First-principles data

When rhombohedral Th2Co17 (+1.5% uniaxial strain along [11-20]) is calculated with PBEsol, the lattice parameter a is 8.240 Å, the length of lattice vector c is 11.93 Å, the density is 10.30 g cm⁻³, the mean nearest-neighbour (NN) spacing is 2.407 Å, the shortest center-to-vertex distance in the Co coordination polyhedron is 2.326 Å and the longest Co bond length in the first coordination shell is 2.942 Å.

We ran PBEsol on OsCo [Pm-3m, #221] (on the lattice of FeCo) and found that its magnetic moment per atom is 0.58 μB per atom.